Ca4Sc4Ga2O13 in I-42m, #121 | CAM-B3LYP (remark: doubtful: it includes the strain energy of another functional's geometry) | enthalpy of mixing ΔH_mix from the I-43m end members Ca4Sc6O13 and Ca4Ga6O13 2.984 meV per atom
Ca4ScGa5O13 in I-4, #82 | r²SCAN (remark: doubtful: the cell and its end members may not have kept one structure) | enthalpy of mixing ΔH_mix from the I-43m end members Ca4Sc6O13 and Ca4Ga6O13 -7.976 meV per atom